Simulation summary

| Crystal | Symmetry | Method | Fermi-level density of states [per eV per atom] |
|---|---|---|---|
| Ca$_{3}$Ga$_{3}$Ge$_{2}$Rh | #189 | r2SCAN | 0.63 |
| Sr3Rh4Sn13 | Pm-3n | r2SCAN | 0.48 |
| Pd6Cu2Si | P42/mnm | r2SCAN | 0.30 |
| Ba$_{2}$CaZn$_{6}$ | #191 | r2SCAN | 0.68 |
| Ga$_{3}$Ge$_{2}$IrY$_{3}$ | #189 | r2SCAN | 0.22 |
| AgCa$_{2}$P$_{3}$Zn$_{2}$ | #194 | r2SCAN | 0.027 |
| Ac$_{3}$AgHg$_{2}$ | #65 | r2SCAN | 0.83 |
| Fe$_{6}$InY$_{12}$ | #204 | r2SCAN | 0.84 |